- Na2Mg(PO4)F (space group Pbcn, #60): r2SCAN meta-GGA r2SCAN Eg w/o SOC 5.65 eV
- C15H11FO (space group P-1, #2): r2SCAN+rVV10 average atomic basin volume of carbon from Bader analysis 10.6 Å³, average atomic basin volume of hydrogen from Bader analysis 6.1 Å³, average atomic basin volume of oxygen from Bader analysis 17.8 Å³, average atomic basin volume of fluorine from Bader analysis 16.5 Å³
- InTiVCl6 (space group C2/c): r2SCAN+U+rVV10 mean local plus induced spin moment per Ti atom 1 μB, mean local plus induced spin moment per V atom 3 μB
- Ge2S5 (space group P-1, #2): r2SCAN+rVV10 shifted to the HSE06 gap long-wavelength limit of the optical refractive index n∞ 2.31, optical permittivity ε_opt 5.32, real part of the complex refractive index at 589 nm 2.43, static electronic birefringence 0.159, optical anisotropy Δn (589 nm) 0.195, Abbe coefficient 14
- InAlSeS2 (space group Cmc21, #36): r2SCAN+rVV10 electron effective mass m* 0.33 m0
- MgHfZnSn (space group Pmmm, #47): r2SCAN meta-GGA hafnium 5d density of states at the Fermi energy per eV per hafnium atom 0.84, zinc 3d density of states at the Fermi energy per eV per zinc atom 0.011, tin 5s density of states at the Fermi energy per eV per tin atom 0.033, tin 5p density of states at the Fermi energy per eV per tin atom 0.22
- V3Ru4Cu (space group R-3m, #166): r2SCAN meta-GGA average atomic basin volume of vanadium from Bader analysis 9.0 Å³, average atomic basin volume of ruthenium from Bader analysis 16.7 Å³, average atomic basin volume of copper from Bader analysis 11.2 Å³
- C4H14N2O10Te2V2 (space group P-1, #2): r2SCAN+U+rVV10 hole effective mass along a direction 7° from [1−10] 2.6 m0, mh* along [110] 3.1 m0